- pair of neutral Zn and Hf atoms in vacuum, pair energy minus the sum of the isolated-atom energies, lowest state found: scalar-relativistic Hartree-Fock (remark: not checked against measurements; lacks spin-orbit coupling, which matters here) interaction energy at a separation of 1.6 Å 14.43 eV, interaction energy at a separation of 1.8 Å 7.494 eV, interaction energy at a separation of 2 Å 3.966 eV, interaction energy at a separation of 2.2 Å 2.150 eV, interaction energy at a separation of 2.4 Å 1.206 eV, interaction energy at a separation of 2.6 Å 0.698 eV
- Al [Fm-3m], interstitial N diffusion: r2SCAN meta-GGA (remark: this method missed its lab check on diffusivities) E_m (3D diffusion, without ZPE) 1.07 eV, ZPE-corrected migration barrier for 3D diffusion 1.03 eV
- diamond cubic Si [Fd-3m], Zn on Si's site next to interstitial Li, charge -1, atom: Zn with 4 Si at 2.30 to 2.40 Å and 1 Li at 2.33 Å, part of the defect: HSE06 ΔSCF on r2SCAN geometries (remark: such values missed their lab check, which had only other elements; one k-point can split like atoms by about 0.3 eV) Zn 2p core-level binding energy shift relative to substitutional Zn on the Si site in charge state -2 0.60 eV
- gaseous ZnCl(acac), name: (acetylacetonato)chlorozinc: ωB97M-V//ωB97X-D3(BJ) proportion of C 2p character in the extra electron's orbital in the optimised anion structure 63 %, proportion of O 2p character in the extra electron's orbital in the optimised anion structure 23 %, proportion of H 1s character in the extra electron's orbital in the optimised anion structure 9 %, weight of the relaxed anion's excess-electron orbital outside the span of the occupied free-atom shells 5 %, RMS radius of the excess-electron orbital in the relaxed anion 2.1 Å
- rearranged form of amorphous HfO2 with F, after adsorbing 6.7 HF per nm², reaction HF(g) → HF(surface, split or whole), 1.20 nm² cell: RPBE//r2SCAN+rVV10 (remark: not checked against measurements; a rebuilt layer, which a real surface needn't reach; one patch of a glass that a learned potential made) mean reaction energy between zero coverage and this coverage -0.68 eV, mean energy change of the reaction on going from 5.0 nm⁻² to this coverage -0.51 eV
- zinc blende Ge0.5Si0.5 [F-43m], Fe at the Ge position (Fe_Ge), ordered cell, 1 × 10²⁰ defects per cm³, each with charge -1 and 1 unpaired spin, no phonon scattering by free carriers: r2SCAN + T-matrix and Boltzmann transport (remark: this method missed its lab check on dopants that give free carriers; leaves out scattering by the defect's spin or reorientation; rough, as its electronic state depends on the k-points; the real, disordered material conducts heat much less well) relative decrease in lattice thermal conductivity κ_L at 300 K 77 %, increase in thermal resistivity at 300 K 26 m K/kW
- polar o-Hf0.5Zr0.5O2 with 6.25% of the cations replaced by Ge, (001) film, biaxial strain ε = -1%, one quasi-random cation arrangement in a Hf15Zr15Ge2O64 cell: DFT (PBEsol) (remark: not checked against measurements) calculated band gap (counting any defect levels) 3.7 eV
- clean (0001) surface of ruthenium, reaction Ta(NMe2)5 → C10H29N5Ta* + H* (by C-H scission; Ta(NMe2)5 = pentakis(dimethylamido)tantalum) at a full inhibitor layer of bis(dimethylamino)dimethylsilane (bound by SiMe2(NMe2)2 → SiC6H17N2* + ½ H2; 1.9 per nm²), in-plane cell area 1.57 nm²: optB88-vdW//r2SCAN+rVV10 (remark: not checked against measurements; an unconfirmed saddle; the inhibitors move aside, over an unknown barrier) transition-state level, with the zero of energy at the separated reactants 0.78 eV, energy barrier with respect to the adsorbed state 1.70 eV, change in transition-state energy due to the inhibitor (inhibited − uninhibited, most favorable site on each) 2.09 eV
- non-crystalline SiO2 with 1 mol of OH per 6 mol of Si (simulation cell Si36O75H6), one H2 molecule, at the minimum-energy site of one simulation cell, centre 2.91 Å from the closest atom of the guest-free glass, closest contact H···H = 2.71 Å: r2SCAN+rVV10 (remark: not checked against measurements; the glass is a bond-switching model) binding energy of the dissolved species in the host (free gas as zero, negative if bound) -0.13 eV, ZPE term in the dissolution energy 0.05 eV
- wurtzite-phase AlN(0001) capacitor with LaO-terminated LaNiO3(001) top and bottom electrodes shorted together, abrupt single-domain model, 8 cation planes across the film, cubic perovskite LaNiO3 lattice-matched to the film by strain: RPBE on r2SCAN+rVV10 geometries (remark: not checked against measurements; an electrode reconstructed; a band edge is near the Fermi level in r2SCAN+rVV10, so carriers may spill into the film) electric field in the film perpendicular to the interfaces (positive in the polarisation direction) -24.2 MV/cm
- H atom transfer from adsorbed SiHCH3 to the Si-terminated NiSi2(111) surface, leaving SiCH3*: optB88-vdW//rev-vdW-DF2 (remark: the same calculation in rev-vdW-DF2 missed its lab check) E_TS − E_IS, with the adsorbed reactant as initial state 0.43 eV
- amorphous indium gallium zinc oxide with an atomic ratio of In:Ga:Zn = 1:1:2, O atom (bonded to 2 Ga and 2 Zn; to 2 Ga and 1 Zn without the defect; 3.24 Å from the defect) at an O vacancy (charge 0; the missing O was bonded to 1 In and 2 Ga; nearest metals Ga at 1.5 Å, Ga at 1.6 Å, In at 2.3 Å, Zn at 3.1 Å and Ga at 3.4 Å): r2SCAN meta-GGA (remark: such values missed their lab check; a learned potential made the glass) ¹⁷O C_Q 3.16 MHz, quadrupolar asymmetry 0.66
- P21/c monoclinic phase of HfO2 with Sc dopants at 6.25% of cation sites and charge-neutralizing O vacancies at 1.56% of sites, ε_xx = ε_yy = -3% referred to the polar phase's (001) plane, this phase's own lowest-energy orientation, one SQS realization, Hf30Sc2O63: HSE06 on r2SCAN+rVV10 geometries (remark: not checked against measurements) highest occupied electronic level measured from that of the polar Pca2_1 film, with energies lined up at the anions -0.16 eV, conduction band minimum relative to that of the polar Pca21 film (aligned at the anions) 0.09 eV
- pair of neutral Sr and Sn atoms in vacuum, head-on approach along the lowest potential curve found, at the stated c.m. energy: scalar-relativistic Hartree-Fock (remark: not checked against measurements) turning-point distance for a collision energy of 1000 eV 0.694 Å, turning-point distance for a collision energy of 3000 eV 0.4868 Å
- the gas-phase reaction Hf(CH3O)(MeCp)2(CH3) → Hf(CH3O)(MeCp)2 + CH3: r2SCAN+rVV10//PBE0-D3(BJ) (remark: not checked against measurements) ΔH_rxn at 298 K 253.3 kJ mol⁻¹
- gas-phase ion-pair formation e⁻ + AlMeI2 → AlI2⁻ + CH3⁺ + e⁻: CCSD(T)//ωB97X-D3(BJ) (remark: not checked against measurements) thermochemical threshold at 0 K 10.56 eV
- F-modified α-Al2O3(0001) with 15.3 nm⁻² bridge-bonded F, after 2:1 F-for-O substitution of 0.7 O nm⁻², 1.37 nm² slab cell: r2SCAN+rVV10 (remark: a rebuilt layer, which a real surface needn't reach; from a provisional projection) mean ICOHP of the intact back bonds to F before the modification (lifted surface Al bonded to 1 F of the added atoms) -5.74 eV, mean ICOHP of the intact back bonds to F after the modification (lifted surface Al bonded to 1 F of the added atoms) -6.01 eV
- a-In-Zn-O (cation ratio In:Zn = 1:1), O atom (bonded to 3 In and 1 Zn; 3.98 Å from the defect) at an O vacancy holding two H (charge +2; as one H on metal and a hydroxyl; the missing O was bonded to 3 In and 1 Zn; nearest metals Zn at 1.9 Å, In at 2.2 Å, In at 2.2 Å, In at 2.7 Å and Zn at 3.3 Å): HSE06 on r2SCAN geometries (remark: such values missed their lab check; a learned potential made the glass; the structure isn't a minimum in HSE06) ¹⁷O C_Q -2.46 MHz
- a-SiO2 (4.1 OH/nm²), reaction [C5H9O2]* + Mo(CO)6 → [C5H9O2]Mo(CO)5* + CO at a full inhibitor layer of pivalic acid (bound by tBuCOOH + OH* → C5H9O2* + H2O; 2.8 per nm²), less one molecule per cell,, 1.45 nm² supercell, gas pressure 10 Pa: transition-state theory on ωB97M-V//r2SCAN+rVV10 (remark: not checked against measurements; an unconfirmed saddle; one patch of a glass that a learned potential made; the separated products may be too high; the slab has a lower form; with estimated vibrations) log10 of the net rate per site in s⁻¹ at 150 °C, ignoring competing reactions -7.6, log10 of the net rate per site in s⁻¹ at 250 °C, ignoring competing reactions -6.1, log10 of the net rate per site in s⁻¹ at 350 °C, ignoring competing reactions -5.1
- the gas-phase dissociative electron attachment e⁻ + La(OMe)2 → La(OMe)⁻ + OCH3: CCSD(T)//ωB97X-D3(BJ) (remark: not checked against measurements) thermochemical threshold at 0 K 4.14 eV
- Si4O5N2 in the amorphous state, reaction Si-O + HF → Si-F + H-O of one molecule with one Si-O bond, attack at Si bearing 2 O and 2 N, leaving O attached to 2 Si with a bond angle of 91°, at one 1.65 Å bond selected for a low-energy product: PBE0-D3(BJ) on r2SCAN+rVV10 geometries (remark: barely checked against measurements; a learned potential made the glass; probably about 0.2 eV too low, to judge by coupled cluster on molecules; the attacked bond doesn't fully break) transition state energy E_TS (referenced to the free gas and pristine glass) 0.44 eV, barrier to reaction from the molecule's energetically most favourable state beside the bond 0.46 eV
- pair of neutral Ne and Tl atoms in vacuum, pair energy minus the sum of the isolated-atom energies, lowest state found: scalar-relativistic LDA (remark: not checked against measurements) interaction energy at a separation of 0.25 Å 7781.6 eV, interaction energy at a separation of 0.3 Å 5000.5 eV, interaction energy at a separation of 0.35 Å 3373.4 eV, interaction energy at a separation of 0.4 Å 2365.9 eV, interaction energy at a separation of 0.45 Å 1701.9 eV, interaction energy at a separation of 0.5 Å 1244.1 eV
- a-In-Zn-O (cation ratio In:Zn = 5:1), O atom (bonded to 4 In at 2.19 to 2.25 Å), no defects, quench #2: LAK on r2SCAN geometries (remark: such values missed their lab check; a learned potential made the glass; the sign means little, as η is near 1) ¹⁷O C_Q 1.32 MHz
- amorphous indium gallium zinc oxide with an atomic ratio of In:Ga:Zn = 4:1:1, O atom (of a hydroxyl; neighbours In at 2.13 Å (which has 5 O), In at 2.37 Å (5 O), In at 2.45 Å (6 O); H at 0.980 Å; 0.98 Å from the defect) at interstitial H (charge -1; as a hydroxyl; nearest metals In at 2.4 Å, Zn at 2.5 Å, In at 2.5 Å, In at 2.8 Å and In at 2.9 Å): r2SCAN meta-GGA (remark: such values missed their lab check; a learned potential made the glass; metals trap two of the electrons, and in HSE06 such forms are almost never as stable as charge +1; includes a lasting rearrangement of the glass) ¹⁷O C_Q -5.32 MHz, quadrupolar asymmetry 0.65